First-principles data

When Ti2Si2O7 [C2/m] is calculated with r2SCAN+U, the volume is 11 Å³/atom.
We ran r2SCAN+rVV10 on AlSb2Se2Cl4 [P-1] and found that its volume is 28 Å³/atom.
We ran DFT-r2SCAN on BaUO3 [Pnma] and found that its density is 8.15 g/cm³, its energy above competing phases is -31 meV/atom and its cohesive energy is 6.62 eV/atom. Experimentally, BaUO3 (cubic perovskite, Pm-3m) has a density of 8.25 g/cm³.
When the SnPtCa (210) surface [Pnma] is calculated with DFT-r2SCAN, the work function is 3.6 eV.
We ran r2SCAN+rVV10 on the zinc-blende CdS (110) surface and found that its semilocal ionisation energy is 6.26 eV and its semilocal electron affinity is 4.70 eV. As measured, CdS (P63mc) has an electron affinity of 4.5 eV (approximate value). As measured, CdS (phase not stated) has an ionisation energy of 6.7 eV (single crystal, (110) face, 1x1 surface).
When AgZn16Sn15As24N8 [P1] is calculated with DFT-r2SCAN (remark: the magnetic order is undecided), the magnetic moment is 0.0 μB/atom.
When Au4Pd2Pm [I4/mmm] is calculated with DFT-r2SCAN, the bulk modulus is 138 GPa.
When Co2Fe15Sm2 [Cm] is calculated with DFT-r2SCAN, the mean energy of a set of vacancies is 2.13 eV.
When Ag4La3Si4 [Immm] is calculated with DFT-r2SCAN, the bulk modulus is 87 GPa.
When LiLaC2O6 [C2/c] is calculated with DFT-r2SCAN, the volume is 11 Å³/atom.
We ran r2SCAN+U on the Mn3TeO6 (0001) surface [R-3] and found that its ionization potential is 4.4 eV.
We ran DFT-r2SCAN on the WC-type OsB (11-20) surface and found that its surface energy is 3.6 J/m2.